DFT results

At the rev-vdW-DF2 level, SrInAl2As (P3m1) shows a density of states within about 0.4 eV of the Fermi level of 0.379 states/eV per atom.
According to PBE+D3(BJ), Se_{Cl} in Cl6TiZr (#162) (dopant: Se, 5.56%) (remark: doubtful) has a density of states within about 0.4 eV of the Fermi level of 0.323 states/eV per atom and a spin polarisation near the Fermi level of 26.05 %.
According to r2SCAN+D3(BJ), Bi_{Sn} in Ag3Sn (#187) (dopant: Bi, 11.1%) has a density of states within about 0.4 eV of the Fermi level of 0.313 states/eV per atom.
At the PBE+U level, anti-CdI2-type OTi2 (#164) shows a density of states within about 0.4 eV of the Fermi level of 0.387 states/eV per atom.